According to HISS, a vacant O site near the interface of amorphous Al₂O₃ on bixbyite-phase In₂O₃(001) (0.1 Å into the a-Al₂O₃ from interface 1) (remark: one site in one model; a metastable level in HSE06; a nearby site is lower; a lower state of another sort isn't counted; includes a wider rearrangement of the stack; a lower structure may be missing; the same calculation in HSE06 missed its lab check) has a position of the +2/+1 defect level above the bixbyite In₂O₃ valence band maximum of 3.42 eV.